AuCo$_{2}$Cu$_{2}$Hf$_{3}$ (Ama2, no. 40) was studied in PBEsol, where its volume equals 15.5 Å³/atom.